First-principles data

1. CuK2P (Cmcm, No. 63), neutral Cu_P, simulation box of 32 atoms: GGA-PBEsol calculated widest gap near the Fermi level 0.353 eV, calculated gap between filled and empty levels 0.000 eV
2. MgZnIn4O8 (R3m), neutral O vacancy (next to 2 In, 1 Mg and 1 Zn), 28-atom cell: r2SCANh (remark: doubtful) calculated widest gap near the Fermi level 1.057 eV
3. scheelite-type yttrium orthovanadate, In_Y, 1 out of 4: HSE calculated widest gap near the Fermi level 4.105 eV, calculated gap between filled and empty levels 4.105 eV; vs observed: undoped YVO4 (I41/amd): band gap = 3.7 eV (phosphor host, Eu activated)
4. Zn4S2SeTe (I-4): HSE calculated widest gap near the Fermi level 2.484 eV, calculated gap between filled and empty levels 2.484 eV
5. CsYIn2Br6 (R3), I substituting for Br (site 1 of 2), 1 in 18: DD-r2SCANH calculated widest gap near the Fermi level 4.507 eV, calculated gap between filled and empty levels 4.507 eV
6. rhombohedral bismuth selenide (R-3m, No. 166), Y_Bi, 1 out of 14: evGW0@r2SCAN calculated widest gap near the Fermi level 1.020 eV, calculated gap between filled and empty levels 1.020 eV; vs observed: undoped Bi2Se3 (tetradymite, R-3m): band gap = 0.27 eV (298 K)
7. Sr4N2HBr (R-3m): DD-r2SCANH calculated widest gap near the Fermi level 3.548 eV, calculated gap between filled and empty levels 3.548 eV
8. ordered CdSn0.5Si0.5O3 (R3, No. 146), neutral V_O (next to 1 Si), simulation box of 40 atoms: optB88-vdW calculated widest gap near the Fermi level 1.379 eV, calculated gap between filled and empty levels 1.379 eV
9. Ba2MnS3 (Pnma), neutral Mn vacancy, 48-atom cell: r2SCAN+rVV10 (remark: not the ground state) calculated widest gap near the Fermi level 1.642 eV, calculated gap between filled and empty levels 0.000 eV
10. reidite (zirconium silicate) (I4_1/a, No. 88): HSE calculated widest gap near the Fermi level 5.981 eV, calculated gap between filled and empty levels 5.981 eV; vs observed: ZrSiO4 (amorphous): band gap = 6.0 eV
11. CuPN2 (I-42d, No. 122), Pt_P, 1 out of 8: r²SCAN (remark: doubtful: the moment doesn't fit the electron count, so bands are partly filled on this k-mesh) calculated widest gap near the Fermi level 1.288 eV, calculated gap between filled and empty levels 0.000 eV
12. ordered HfPtS1.5Se2.5, neutral V_Se (site 2 of 3) in a sheet, simulation box of 36 atoms: LDA calculated widest gap near the Fermi level 0.586 eV, calculated gap between filled and empty levels 0.586 eV